Mg2SnSiN4 (I-4, No. 82), In-for-Mg substitution (site 1 of 2), 10% In-doped, under +3% (001) epitaxial strain; DFT (PBEsol); lattice constant a 4.852 Å; c 8.558 Å; ⟨d_NN⟩ (dopant site, 4-fold coordination) 2.239 Å; relative change in mean atomic volume 1.857 %